Computed values

r2SCAN molecular dynamics run on Si3N4, Si recoil, β-Si3N4 type, PKA coordinated by 4 N, 182-atom supercell, 0 K, recoil direction about 3° from [-1010] and 55° from the direction to a bonded neighbor, impact parameter 0.9 Å with the N atom 3.2 Å ahead, PKA energy 74 eV, single trajectory finished: PKA displacement at t = 413.92 fs = 5.30 Å